DFT results

1. amorphous Ga75Fe25: r²SCAN (remark: a learned potential made the glass) harmonic heat capacity (500 K) 0.369 J/(g K), harmonic heat capacity (600 K) 0.372 J/(g K)
2. a-Ge–Sb–Te (10 at.% Ge, 8 at.% Sb and 82 at.% Te): r2SCAN+rVV10 (remark: a learned potential made the glass) harmonic heat capacity (100 K) 0.172 J/(g K), harmonic heat capacity (150 K) 0.188 J/(g K), harmonic heat capacity (200 K) 0.195 J/(g K), harmonic heat capacity (250 K) 0.199 J/(g K), harmonic heat capacity (300 K) 0.201 J/(g K), harmonic heat capacity (400 K) 0.202 J/(g K)
3. a-C7H3 (2.146 g/cc): r2SCAN+rVV10 (remark: a learned potential made the glass) harmonic heat capacity (100 K) 0.154 J/(g K), harmonic heat capacity (150 K) 0.314 J/(g K), harmonic heat capacity (200 K) 0.493 J/(g K), harmonic heat capacity (250 K) 0.680 J/(g K), harmonic heat capacity (300 K) 0.867 J/(g K), harmonic heat capacity (400 K) 1.21 J/(g K)
4. a-La-Hf-O-N (cation ratio La:Hf = 58:42, N/(N+O) = 0.3): r2SCAN+rVV10 (remark: a learned potential made the glass) harmonic heat capacity (500 K) 0.320 J/(g K), harmonic heat capacity (600 K) 0.328 J/(g K)
5. a-Si0.455N0.545:H (4.7 at.% H, 2.8 g/cc): r2SCAN+rVV10 (remark: a learned potential made the glass) harmonic heat capacity (100 K) 0.165 J/(g K), harmonic heat capacity (150 K) 0.324 J/(g K), harmonic heat capacity (200 K) 0.474 J/(g K), harmonic heat capacity (250 K) 0.606 J/(g K), harmonic heat capacity (300 K) 0.716 J/(g K), harmonic heat capacity (400 K) 0.880 J/(g K)
6. a-Ge–Sb–Se (38 at.% Ge, 29 at.% Sb and 33 at.% Se): r2SCAN+rVV10 (remark: a learned potential made the glass) harmonic heat capacity (500 K) 0.276 J/(g K), harmonic heat capacity (600 K) 0.277 J/(g K)
7. a-Ta0.52Ti0.21Ge0.2Hf0.07Ox: r2SCAN+rVV10 (remark: a learned potential made the glass) harmonic heat capacity (500 K) 0.424 J/(g K), harmonic heat capacity (600 K) 0.440 J/(g K)
8. Ni–Nb amorphous alloy (71 at.% Ni and 29 at.% Nb): r²SCAN (remark: a learned potential made the glass; some cells are partly ordered) harmonic heat capacity (100 K) 0.213 J/(g K), harmonic heat capacity (150 K) 0.279 J/(g K), harmonic heat capacity (200 K) 0.311 J/(g K), harmonic heat capacity (250 K) 0.328 J/(g K), harmonic heat capacity (300 K) 0.338 J/(g K), harmonic heat capacity (400 K) 0.349 J/(g K)
9. amorphous Hf74Si26 oxide: r2SCAN+rVV10 (remark: a learned potential made the glass) harmonic heat capacity (100 K) 0.128 J/(g K), harmonic heat capacity (150 K) 0.191 J/(g K), harmonic heat capacity (200 K) 0.242 J/(g K), harmonic heat capacity (250 K) 0.281 J/(g K), harmonic heat capacity (300 K) 0.312 J/(g K), harmonic heat capacity (400 K) 0.353 J/(g K)
10. a-Hf-La-O-N (cation ratio Hf:La = 89:11, N/(N+O) = 0.05): r2SCAN+rVV10 (remark: a learned potential made the glass) harmonic heat capacity (500 K) 0.317 J/(g K), harmonic heat capacity (600 K) 0.327 J/(g K)
11. amorphous silicon-carbon (36 at.% Si and 64 at.% C, 2.861 g/cc): r2SCAN+rVV10 (remark: a learned potential made the glass) harmonic heat capacity (500 K) 1.05 J/(g K), harmonic heat capacity (600 K) 1.13 J/(g K)
12. a-Sb–Te (14 at.% Sb and 86 at.% Te): r2SCAN+rVV10 (remark: a learned potential made the glass) harmonic heat capacity (500 K) 0.195 J/(g K), harmonic heat capacity (600 K) 0.196 J/(g K)
13. a-La-Al-Sr-O-N (cation ratio La:Al:Sr = 53:29:18, N/(N+O) = 0.16): r2SCAN+rVV10 (remark: a learned potential made the glass) harmonic heat capacity (100 K) 0.190 J/(g K), harmonic heat capacity (150 K) 0.267 J/(g K), harmonic heat capacity (200 K) 0.323 J/(g K), harmonic heat capacity (250 K) 0.362 J/(g K), harmonic heat capacity (300 K) 0.390 J/(g K), harmonic heat capacity (400 K) 0.425 J/(g K)
14. amorphous Si88Zr12 oxynitride with 72% N: r2SCAN+rVV10 (remark: a learned potential made the glass) harmonic heat capacity (100 K) 0.173 J/(g K), harmonic heat capacity (150 K) 0.308 J/(g K), harmonic heat capacity (200 K) 0.431 J/(g K), harmonic heat capacity (250 K) 0.537 J/(g K), harmonic heat capacity (300 K) 0.626 J/(g K), harmonic heat capacity (400 K) 0.760 J/(g K)
15. a-Ge–Sb–Se (31 at.% Ge, 22 at.% Sb and 47 at.% Se): r2SCAN+rVV10 (remark: a learned potential made the glass) harmonic heat capacity (100 K) 0.209 J/(g K), harmonic heat capacity (150 K) 0.245 J/(g K), harmonic heat capacity (200 K) 0.262 J/(g K), harmonic heat capacity (250 K) 0.271 J/(g K), harmonic heat capacity (300 K) 0.276 J/(g K), harmonic heat capacity (400 K) 0.281 J/(g K)
16. a-Ge–As–Se (7 at.% Ge, 31 at.% As and 62 at.% Se): r2SCAN+rVV10 (remark: a learned potential made the glass) harmonic heat capacity (500 K) 0.317 J/(g K), harmonic heat capacity (600 K) 0.318 J/(g K)